Formula  Symmetry  System  Theory  Remark  Result
olivine-type Mg2GeSe4  -  antisite Ge on the Mg sublattice, position 4a, x/a = 0, y/b = 0, z/c = 0  DD-RSH-CAM  further charges may be stable  double donor level (2+/+) above E_v 0.81 eV; double donor level (2+/+) below E_c 2.12 eV; donor level (+/0) above E_v 1.08 eV; donor level (+/0) below E_c 1.85 eV
orthorhombic MgSnN2  -  N self-interstitial  r²SCAN with HSE06 band edges  further charges may be stable  triple donor level (3+/2+) above E_v 0.04 eV; triple donor level (3+/2+) below E_c 2.23 eV; double donor level (2+/+) above E_v 0.61 eV; double donor level (2+/+) below E_c 1.66 eV; donor level (+/0) above E_v 1.64 eV; donor level (+/0) below E_c 0.63 eV
stannite Ag2CdSnS4  -  Sn-site vanadium  HSE06 hybrid DFT  -  donor level (+/0) above E_v 0.14 eV; donor level (+/0) below E_c 1.17 eV; acceptor level (0/−) above E_v 0.91 eV; acceptor level (0/−) below E_c 0.40 eV
Ca5(BO3)3F  Cm  Li on Ca's site, site 4b at 0.23 0.18 0.64  HSE06 hybrid DFT  further charges may be stable  acceptor level (0/−) above E_v 0.80 eV; acceptor level (0/−) below E_c 5.24 eV